- a free-standing (211) film of 5 cation layers cut from antipolar orthorhombic (Pbca) HfO2, indexed on a 10.0 × 5.2 × 5.0 Å cell, at +1.5% biaxial strain, bare: r2SCAN+rVV10 (remark: not checked against measurements; it may have no barrier to the lower form; only metastable) surface stress along the 7.36 Å cell edge (tensile positive) 3.48 N/m, in-plane surface stress normal to the 7.36 Å lattice vector (positive = tensile) 3.73 N/m, absolute in-plane shear surface stress parallel to the 7.36 Å cell edge 0.00 N/m